| compound | symmetry | theory | result | measured |
|---|---|---|---|---|
| CaGaC3 | P63/mmc | r²SCAN | mass per unit volume 3.49 g/cm3; formation energy with respect to competing phases -16 meV per atom; cohesive energy 5.84 eV/atom; N(EF) 0.19 per eV per atom | - |
| ZrSc3Se4 | #221 | r²SCAN | mass per unit volume 5.52 g/cm3; formation energy with respect to competing phases 125 meV per atom; N(EF) 0.64 per eV per atom | - |
| MoTiLaCaO6 | #4 | r2SCAN+U | mass per unit volume 5.63 g/cm3; formation energy with respect to competing phases -1 meV per atom | - |
| Be2VN3 | P1 | r²SCAN | mass per unit volume 3.55 g/cm3; formation energy with respect to competing phases 41 meV per atom; cohesive energy 5.51 eV/atom | - |
| TaMg2La3O9 | #14 | r²SCAN | mass per unit volume 6.89 g/cm3; formation energy with respect to competing phases -1 meV per atom; cohesive energy 6.72 eV/atom | - |
| RbNiO2 | C2/m | r2SCAN+U | mass per unit volume 3.77 g/cm3; formation energy with respect to competing phases 2 meV per atom | - |
| CuAu-ordered AIS | - | r2SCAN+rVV10 | mass per unit volume 4.92 g/cm3; formation energy with respect to competing phases 10 meV per atom; cohesive energy 3.54 eV/atom | AgInS2 (chalcopyrite, I-42d): density = 5 g/cm³ (X-ray) |
| LiIn2S4 | Fd-3m | r²SCAN | mass per unit volume 3.94 g/cm3; formation energy with respect to competing phases 160 meV per atom; cohesive energy 3.37 eV/atom; N(EF) 0.56 per eV per atom | - |